First-principles data

Crystal & System & Theory & Remark & Result \\
\hline
rutile (titanium(IV) oxide) & palladium replacing titanium, net magnetization 1 μB (q = -1), 2 μB (q = -2) & r2SCAN & a lower electronic state was found; depends on the cell's size; such barriers missed their lab check, and real ones can be far lower & classical capture barrier from the configuration-coordinate curves (electron capture at charge -1) 0.01 eV; Marcus capture barrier (electron capture at charge -1) 0.01 eV \\
monoclinic zirconium(IV) oxide & tin replacing zirconium, net magnetization 1 μB (q = +1), 0 μB (q = 0) & DD-r2SCAN & the carrier changes its orbital on the way; the host also self-traps holes; from an extrapolated curve; such barriers missed their lab check, and real ones can be far lower & classical capture barrier from the configuration-coordinate curves (hole capture at charge 0) 0.05 eV; Marcus capture barrier (hole capture at charge 0) 0.06 eV \\
sapphire (aluminum(III) oxide) & tellurium replacing oxygen, net spin moment: 1 μB for charge +3, 0 μB for charge +2, metastable defect configuration for charge +3 & HISS & one charge is never the lowest (negative U); such barriers missed their lab check, and real ones can be far lower & classical capture barrier from the configuration-coordinate curves (hole capture at charge +2) 0.40 eV; Marcus capture barrier (hole capture at charge +2) 0.25 eV \\
cassiterite (tin(IV) oxide) & iron replacing tin, net magnetization 4 μB (q = 0), 5 μB (q = -1) & DD-r2SCAN & such barriers missed their lab check, and real ones can be far lower & classical capture barrier from the configuration-coordinate curves (electron capture at charge 0) 0.59 eV; Marcus capture barrier (electron capture at charge 0) 1.05 eV; Marcus capture barrier (hole capture at charge -1) 0.02 eV \\